Calculated properties

We ran r2SCAN on silicon on the gallium site neighboring zinc on the gallium site (Si(Ga)–Zn(Ga)) in ZB gallium monoarsenide (charge 0, atom: Zn with 4 As at 2.43 to 2.48 Å, part of the defect) and found that its Bader charge of Zn (ground state) is 0.56 e. We ran r²SCAN on r²SCAN+rVV10 geometries on a surface Zn atom (bonded to 3 O, and to N of the adsorbate; 1.3 Å below the adsorbate-free surface's top heavy atom) beside intact adsorbed HNMe2 on hydroxyl-covered wurtzite-type ZnO(0001) bearing 5.6 bridge-bonded OH groups per square nanometer (adsorbed at an areal density of 0.92/nm²) (remark: the slab has an unscreened polarization field; a bond of the surface opens) and found that its Bader charge of Zn (ground state) is 1.25 e and its Bader charge of Zn (with the core hole, counting its charge) is 1.84 e. We ran r2SCAN on Zn at an Ta site in a-Ta75Si25 (mean value over the sites sampled) (remark: a learned potential made the glass) and found that its Bader charge of Zn is -0.35 e, its Bader volume of Zn is 14.1 Å³, its magnetic moment of Zn is 0 μB and its distance from Zn to its nearest atom is 2.46 Å. When zinc on the nitrogen site (Zn(N)) in Ti2AlN (P63/mmc) is calculated with r2SCAN, the Bader charge of Zn is -1.34 e, the magnetic moment of Zn is 0 μB, the relaxation volume is 18.3 Å³ and the shortest Zn-Ti distance is 2.31 Å. We ran r2SCAN on an extra Zn atom in amorphous ZrB2 (relaxed from the largest voids, mean over sites) (remark: a learned potential made the glass) and found that its Bader charge of Zn (at the easiest hop's saddle) is -0.17 e, its Bader volume of Zn (at the easiest hop's saddle) is 14.4 Å³, its magnetic moment of Zn (at the easiest hop's saddle) is 0 μB and its distance from Zn to its nearest atom (at the easiest hop's saddle) is 2.05 Å. When one zinc atom on an unsupported 1H-phase MoTe2 monolayer with one tellurium vacancy on the upper side (relaxed adsorption configuration, approached from below) is calculated with r²SCAN+rVV10, the Bader charge of Zn is 0.04 e, the Hirshfeld moment of Zn is 0.00 μB, the net spin moment is 0.0 μB and the shortest Zn-Te distance is 3.45 Å. When an additional zinc atom in the amorphous Ni50Ta50 matrix (initially placed in the largest voids and relaxed, averaged over sites) is calculated with r2SCAN (remark: a learned potential made the glass), the Bader charge of Zn (at the easiest hop's saddle) is -0.37 e, the Bader volume of Zn (at the easiest hop's saddle) is 13.2 Å³, the magnetic moment of Zn (at the easiest hop's saddle) is 0 μB and the distance from Zn to its nearest atom (at the easiest hop's saddle) is 2.25 Å. We ran r²SCAN on r²SCAN+rVV10 geometries on a Zn atom (bonded to 2 C, and to 2 O of the surface) of intact adsorbed ZnEt2 on pristine monoclinic HfO2(001) (adsorbed at an areal density of 0.95/nm²) (remark: the surface is metastable, as it has a lower form) and found that its Bader charge of Zn (ground state) is 1.00 e, its Bader charge of Zn (with the core hole, counting its charge) is 1.54 e and its adsorbate's gain of Bader electrons with the core hole (which overstates the charge transfer) is 0.24.